Calculated properties

r2SCAN meta-GGA run on (201) NiRuSb6 surface in Pn-3, No. 201, without spin polarization finished: surface formation energy = 0.94 J/m^2
r2SCAN+rVV10 run on Al2GeS4 in P-3m1, No. 164 finished: mass density = 2.85 g cm⁻³, formation energy ΔE_cp relative to the most competing phases = 106 meV/atom, E_coh = 4.29 eV per atom
r2SCAN meta-GGA run on Cu2TiO3 in C2/m finished: ΔE_f = -1.84 eV per atom
GGA-PBEsol run on Ca2Ti3Ge4 in P21/c, No. 14 finished: mass density = 5.11 g cm⁻³, formation energy ΔE_cp relative to the most competing phases = 75 meV/atom, density of states at the Fermi level = 0.97 per eV per atom